HSE06 on r2SCAN geometries gives a Zn atom (bonded to 4 O; 2.36 Å from the defect) at an O vacancy holding two H (charge +2; as one H on metal and a hydroxyl; the missing O was bonded to 1 Ga and 2 Zn; nearest metals Ga at 2.1 Å, Zn at 2.2 Å, Zn at 2.5 Å, Zn at 3.3 Å and Ga at 3.9 Å) in a-InGaZnO4 at a low density of 5.53 g/cm³ (remark: such values missed their lab check; a learned potential made the glass) a quadrupole coupling C_Q of ⁶⁷Zn of 10.9 MHz.